CsLiNb2O6 (cesium lithium niobium oxide) [#123]; GGA-PBE (remark: doubtful: it includes the strain energy of another functional's geometry); enthalpy of formation -2.32 eV atom⁻¹
HfMoN2 (hafnium molybdenum nitride) [#187], -4.5% biaxial strain parallel to (0001), zero out-of-plane strain; GGA-PBE; D(E) averaged from about 0.2 eV below to about 0.2 eV above EF 0.327 states/eV per atom; ⟨vF⟩ 4.908 10⁵ m/s; strain energy 111.7 meV per atom; direction-averaged in-plane stress σip (positive for tension) -35.49 GPa
MoVS2Se2 [#187], +2.4% isotropic strain within the (0001) plane; PBE+D3(BJ); volume 18.9 Å^3/atom
Ta3NbSe16I2 [#22], uniaxial strain ε = +2% along [001]; GGA-PBEsol; volume 26.2 Å^3/atom
Ni8GeSi7 [Pm], +3% biaxial strain in the (100) plane; LAK; D(E) averaged from about 0.4 eV below to about 0.4 eV above EF 0.314 states/eV per atom
Ge2SbScS5 [#156]; GGA-PBE; calculated minimum direct energy gap 0.832 eV
CrVS4 [P-6m2], +1.5% biaxial strain in the (0001) plane; LDA (VWN); D(E) averaged from about 0.2 eV below to about 0.2 eV above EF 0.519 states/eV per atom; maximum site-projected spin moment 0.000 Bohr magnetons
SnGeSi2O8 [#6], +2% isotropic strain within the (001) plane; HSE06@PBE; calculated band gap 3.95 eV
PbTiO3 [Amm2], +1.5% biaxial strain in the (001) plane; GGA-PBE; lowest optical-branch frequency at the BZ center (negative for an imaginary mode) 31.62 cm⁻¹
SnIn2ZrO6 (tin indium zirconium oxide) [#155]; MACE-MPA-0 (machine-learned potential); volume 13.8 Å^3/atom
MgZnW2O8 (magnesium zinc tungsten oxide) [#3]; GGA-PBE; enthalpy of formation -2.23 eV atom⁻¹
Hf2Au intermetallic [#139], +1.5% isotropic strain within the (001) plane; GGA-PBEsol; lowest optical-branch frequency at the BZ center (negative for an imaginary mode) 78.78 cm⁻¹
Sr3Hf2NbO9 (strontium hafnium niobium oxide) [#123]; r²SCAN; density 6.960 g cm⁻³; mean NN distance 2.206 angstrom; a 4.080 angstrom; c lattice constant 12.28 angstrom; average nearest-neighbor distance at the 6-coordinate Nb site 2.034 angstrom
CdZnSSe [P3m1], +2.4% uniaxial strain along [0001]; Stillinger-Weber (force field) (remark: without LO-TO splitting); ω_max(Γ) 422 cm⁻¹
CoNiGeSi [#4], uniaxial strain ε = +2.4% along [010]; DFT-LDA; volume 11.3 Å^3/atom
In3GaN4 [P3m1], +2.4% biaxial strain in the (10-10) plane; GFN1-xTB (tight binding); strain energy 8.118 meV per atom; direction-averaged in-plane stress σip (positive for tension) 3.257 GPa
GaAl2P2As [#44]; PET-OMAD-S (machine-learned potential); volume 21.1 Å^3/atom
In2Ni3Sn2 intermetallic [#12]; PET-OMat-S (machine-learned potential) (remark: doubtful: it relaxed to a cell whose proportions differ from the given one's by over 8%); bulk modulus 77 GPa
TaNS [#12]; r²SCAN; volume 19.5 Å^3/atom
MoW2NbC4 [Pmm2], on the lattice of CrW2NbC4; SCAN; D(E) averaged from about 0.2 eV below to about 0.2 eV above EF 0.326 states/eV per atom
Rb5PF2 [P4/mmm], on the lattice of Rb5PH2; PBE+D3(BJ); calculated band gap 0.00 eV
BiTaC2 (bismuth tantalum carbide) [#156]; PBE+D3(BJ); calculated band gap 0.00 eV
Si3Ge3N8 [#146], uniaxial strain ε = +3% along [0001]; GGA-PBEsol; average lateral strain -0.612 %
fluorite-type CoSi2 [Fm-3m]; GGA-PBE; D(E) averaged from about 0.2 eV below to about 0.2 eV above EF 0.338 states/eV per atom; ⟨vF⟩ 7.591 10⁵ m/s